| Formula | Space group | Case | Method | Remark | Substitutional energy [eV] |
|---|---|---|---|---|---|
| Mg2SrSb2 | P-3m1 | Al(Mg) defect, 1 of 12 replaced | DFT (PBEsol) | - | 1.4 |
| Mo3WSSe7 | P3m1 | Bi(Se) defect (site 1 of 7), 1 of 21 replaced | PBE+D3(BJ) | - | 2.1 |
| TaTiC2 | Pmmn | Hf(Ti) defect, 1 of 8 replaced | r²SCAN+SOC | doubtful: it includes the strain energy of another functional's geometry | 0.1 |
| HfSiC2 | P3m1 | As(C) defect (next to 1 Si), 1 of 16 replaced | DFT (PBE) | - | 2.9 |
| BiPtTe | P213 | Se(Te) defect, 1 of 8 replaced | DFT (LDA) | doubtful: it includes the strain energy of another functional's geometry | 0.0 |
| AlSrSi | P-6m2 | Ga(Si) defect, 1 of 8 replaced | DFT (PBEsol) | - | 0.0 |
| W2S3Te | P3m1 | Cl(S) defect (site 3 of 3), 1 of 12 replaced | PET-OMAD-S (machine-learned potential) | doubtful: it includes the strain energy of another functional's geometry | 1.1 |
| Si3GeO8 | C2 | B(Si) defect (site 1 of 2), 1 of 12 replaced | DFT (PBE) | doubtful: it includes the strain energy of another functional's geometry | 3.1 |
| Ga4TeSSe2 | P3m1 | I(S) defect, 1 of 4 replaced | PET-OMat-S (machine-learned potential) | doubtful: it includes the strain energy of another functional's geometry | 0.8 |
| Ga3AsSb2 | Pm | Ge(Ga) defect (site 3 of 6), 1 of 12 replaced | DFT (PBEsol) | doubtful | 0.7 |
| CrB-type IrTh | - | Ga(Ir) defect, 1 of 12 replaced | DFT (r2SCAN) | - | 1.1 |
| TiMo7N8 | P3m1 | F substituting for N (site 2 of 4), 1 in 16 | DFT (r2SCAN) | - | -0.4 |
| arsenic trisulfide | C2/m | C(As) defect (6-fold site), 1 of 12 replaced | PET-OMat-S+D3(BJ) (machine-learned potential) | - | 2.5 |
| Zr4C3N | R-3m | S(N) defect, 1 of 4 replaced | MACE-MPA-0 (machine-learned potential) | - | 1.0 |
| C15 Zn2Hf | - | Mn(Hf) defect, 1 of 8 replaced | DFT (PBEsol) | - | 1.0 |
| In3AlP4 | P-42m | Cd substituting for Al, under -2.4% of biaxial strain in the (001) plane, 1 in 4 | DFT (LDA) | doubtful: it includes the strain energy of another functional's geometry | 1.8 |